First-principles data

[r2SCAN] Al7P2As3Sb2 (R3m): lattice constant a = 4.071 Å, lattice constant c = 70.04 Å, density = 3.563 g/cm³, mean distance to the nearest neighbour = 2.460 Å, shortest distance from P to its first shell of neighbours = 2.373 Å, longest distance from P to its first shell of neighbours = 2.454 Å
[r2SCAN] monoclinic KSnH (No. 11): lattice constant a = 5.432 Å, lattice constant b = 4.618 Å, lattice constant c = 7.128 Å, density = 3.186 g/cm³, mean distance to the nearest neighbour = 2.107 Å, β of the conventional cell = 112.2 °